Calculated properties

Within PBEsol ΔSCF on r²SCAN+rVV10 geometries, a Hf atom (in C2H5Cl2HfO2; bonded to 2 O and 2 Cl, and to 2 O of the surface) of the adsorbed product of the step O-HfCl3* + glycol → O-HfCl2(OCH2CH2OH)* + HCl (earlier: HfCl4 binds at O-H and loses Cl as HCl) on α-cristobalite SiO2(101) surface with 4.9 single silanol groups per nm² (adsorbed at a surface density of 0.61 × 10¹⁴ per cm²) (remark: not checked against measurements; the product may have lower forms; less sure for a transition metal in a compound) is found to have a Hf 4f7/2 BE shift from Hf with 4 bonded Cl neighbors in HfCl4 vapor of -1.36 eV.
Within HSE06 ΔSCF on r²SCAN+rVV10 geometries, a Hf atom (bonded to 4 I, and to 2 O of the surface) of intact adsorbed HfI4 on amorphous HfO2 bearing 6.7 OH groups per square nanometer (adsorbed at a surface density of 0.84 × 10¹⁴ per cm²) (remark: its lab check passed, but had no case like this; one small patch, and a learned potential made the glass; less sure for a transition metal in a compound) is found to have a Hf 4f7/2 core-level shift with respect to the substrate line of 0.96 eV.
A Hf atom (in C4H12HfN2; bonded to 2 N, and to 3 O of the surface) of the adsorbed product of the step Hf(NMe2)3* → Hf(NMe2)2* + NMe2* (earlier: Hf(NMe2)4 dissociates at its bond to NMe2) on bare wurtzite ZnO(10-10) (coverage 0.75 per nm²) was studied in HSE06 ΔSCF on r²SCAN+rVV10 geometries (remark: not checked against measurements; the product may have lower forms; less sure for a transition metal in a compound), where its ΔEb(Hf 4f7/2) with respect to Hf with 4 N nearest neighbors in gaseous Hf[N(CH3)2]4 equals 1.39 eV.
Within PBEsol ΔSCF on r²SCAN+rVV10 geometries, a Hf atom (in Cl3Hf; bonded to 3 Cl, and to 2 O of the surface) of the adsorbed product of the step O-H* + HfCl4 → O-HfCl3* + HCl on hydroxylated rutile SnO2(110), with 4.7 terminal OH and 4.7 bridging OH per nm² (adsorbed at a surface density of 0.78 × 10¹⁴ per cm²) (remark: not checked against measurements; the product may have lower forms; less sure for a transition metal in a compound) is found to have a Hf 4f7/2 BE shift from Hf with 4 bonded Cl neighbors in HfCl4 vapor of -2.36 eV.
Within r²SCAN ΔSCF on r²SCAN+rVV10 geometries, a Hf atom (bonded to 4 Cl, and to 3 O of the surface) of intact adsorbed HfCl4 on hydroxylated α-Al2O3(0001) surface with 15.3 bridging OH groups per nm² (adsorbed at a surface density of 0.73 × 10¹⁴ per cm²) (remark: not checked against measurements; less sure for a transition metal in a compound) is found to have a Hf 4f7/2 BE shift from Hf with 4 bonded Cl neighbors in HfCl4 vapor of -2.92 eV, an initial-state Hf 4f7/2 chemical shift referenced to Hf bonded to 4 Cl atoms in the free HfCl4 molecule of -1.87 eV and a screening term in ΔEB(Hf 4f7/2) relative to Hf bound to 4 Cl in HfCl4(g) of -1.05 eV.
A Hf atom (in C4H12HfO4; bonded to 4 O, and to F of the surface) of reacted Hf(OMe)4 (turned into C4H12FHfO4 (with F from the slab, on Si)) on β-Si3N4(0001) with 6.0 F and 6.0 NH per nm² (adsorbed at a surface density of 0.67 × 10¹⁴ per cm²) was studied in HSE06 ΔSCF on r²SCAN+rVV10 geometries (remark: not checked against measurements; other products may be lower; less sure for a transition metal in a compound), where its core-level Hf 4f7/2 binding-energy shift (relative to Hf bonded to 4 O in gaseous Hf(OMe)4) equals -0.10 eV.
Within PBEsol ΔSCF on r²SCAN+rVV10 geometries, a Hf atom (in C11H13Hf; bonded to H and 11 C, and to 3 Mo of the surface) of reacted HfCp2Me2 (split into C11H13Hf (on Mo) and CH3 (on Mo)) on bare Mo(110) (coverage 0.89 per nm²) (remark: not checked against measurements; other products may be lower; less sure for a transition metal in a compound) is found to have a core-level Hf 4f7/2 binding-energy shift (relative to Hf bonded to 12 C in gaseous HfCp2Me2, after adding the adsorbate-free surface's work function) of -0.80 eV.